Crystal; Symmetry; Functional; Result
Ba2 Ir3 Pd1 Sb4; P-4m2; DFT (r2SCAN); "mean Bader charge (Ba) 1.28 e; mean Bader charge (Ir) -1.05 e; mean Bader charge (Pd) -0.45 e; mean Bader charge (Sb) 0.26 e"
Bi7 La3; Cmmm; r2SCAN+rVV10; "colour CIELAB (L*) 82; colour CIELAB (a*) 0.00; colour CIELAB (b*) -2; colour CIELAB (C*) 2"
Fe1 V3; Fm-3m; DFT (r2SCAN); "unscreened plasma energy of free electrons 4.97 eV; lowest plasmon 10.30 eV; sunlight absorbed by an opaque piece 36 %; daylight through a 10 nm film 12 %; mean interband ε2 from 800 to 2500 nm 51"
Ca4 P2 Te1; I-42d; r2SCAN + spin-orbit coupling; "valence split off energy 0.19 eV; valence spin splitting 0.00 meV; valence spin splitting coefficient α 0.07 eV Å; conduction spin splitting 1 meV"
C6H8N4; Pna21; r2SCAN+rVV10; "mean Bader basin volume (C) 8.6 Å³; mean Bader basin volume (H) 3.7 Å³; mean Bader basin volume (N) 15.8 Å³"
Ag2 Al1 Au1; I4/mmm; DFT (r2SCAN); "plasma frequency 7.21 eV; rms Fermi velocity 11.4 ×10⁵ m/s; resistivity times mean free path 11.4 ×10⁻¹⁶ Ω m²; lowest plasma frequency 5.97 eV; highest plasma frequency 7.76 eV; resistivity times mean free path along best axis 10.2 ×10⁻¹⁶ Ω m²"
Ge1 La2 O4 Se1; Pbcm; DFT (r2SCAN); mean electron mass 6.10 electron masses
Ba3 Ir2 O9 Sr1; P-3m1; DFT (r2SCAN); Curie Weiss temperature 553 K